O vacancy near the interface of amorphous SiO<sub>2</sub> on monolayer MoS<sub>2</sub>, in a-SiO<sub>2</sub>, 4.0 Å from interface 2, site bonded to 2 Si, E<sub>F</sub> at the monolayer MoS<sub>2</sub> VBM, referenced to molecular O<sub>2</sub>; r2SCAN+rVV10 (remark: one site in one model; not checked against measurements); formation energy (charge +2): 7.12 eV; formation energy (charge +1): 6.64 eV; formation energy (charge 0): 5.90 eV
SiH<sub>3</sub>SiH<sub>2</sub>/C54-TiSi<sub>2</sub>(111) (Si termination, I precoverage 5.9 nm⁻²), supercell area of 1.36 nm²; r2SCAN+rVV10//rev-vdW-DF2 (remark: the same calculation in rev-vdW-DF2 missed its lab check on clean surfaces; the layer rearranges into a higher form than its reference, and a lower one may exist; the layer has a lower arrangement that the search missed); formation energy (against SiH4(g) and H2(g)): -0.20 eV; change in adsorption energy from the clean surface (positive if weaker): 0.33 eV